Computed values

- vacant O site near the junction of SiO₂ with the (001) surface of Si, 3.1 Å from interface 2 in a-SiO₂, coordinated by 2 Si: HISS (remark: one site in one model; one charge is only metastable; the carrier is trapped on other atoms nearby; its rebonding leaves an atom further out short of a bond; the defect moves or rebonds away from this site; not converged with the cell's size; the same calculation in HSE06 missed its lab check) E_t − E_v (+2/+1), Si -0.41 eV
- V_O near the interfaces of a HfO₂/SiO₂ bilayer on Si(001), d = 2.8 Å on the amorphous HfO₂ side of interface 3 (second SiO₂/HfO₂ interface), coordinated by 4 Hf: r²SCAN (remark: one site in one model; one charge is only metastable; the defect moves or rebonds away from this site; a nearby site is lower; a lower state of another sort isn't counted; a lower structure may be missing; the same calculation in HSE06 missed its lab check) E_t − E_v (+2/+1), Si 0.82 eV